## BaSr2O3 (Immm)
r2SCAN results
field gradient Vzz (Ba): 8.54 ×10²¹ V/m²
field gradient's asymmetry (Ba): 0.54
quadrupole coupling size (Ba): 48.7 MHz
highest NQR line (Ba): 25.5 MHz
field gradient Vzz (Sr): 2.37 ×10²¹ V/m²
field gradient's asymmetry (Sr): 0.90

## Cu2Zn6Al (C2/m)
r2SCAN results
field gradient Vzz (Cu): -1.46 ×10²¹ V/m²
field gradient's asymmetry (Cu): 0.56
quadrupole coupling size (Cu): 7.75 MHz
highest NQR line (Cu): 4.07 MHz
field gradient Vzz (Al): 5.63 ×10²¹ V/m²
field gradient's asymmetry (Al): 0.00

## TiCoPdZn (P4mm)
r2SCAN results
field gradient Vzz (Ti): 1.28 ×10²¹ V/m²
field gradient's asymmetry (Ti): 0.00
quadrupole coupling size (Ti): 7.67 MHz
highest NQR line (Ti): 1.64 MHz
field gradient Vzz (Co): -0.97 ×10²¹ V/m²
field gradient's asymmetry (Co): 0.00

## C11H12Cl2N2S2 (Fdd2)
r²SCAN+rVV10 results
field gradient Vzz (N): 2.29 ×10²¹ V/m²
field gradient's asymmetry (N): 0.50
quadrupole coupling size (N): 1.13 MHz
highest NQR line (N): 0.989 MHz
field gradient Vzz (S): -20.6 ×10²¹ V/m²
field gradient's asymmetry (S): 0.90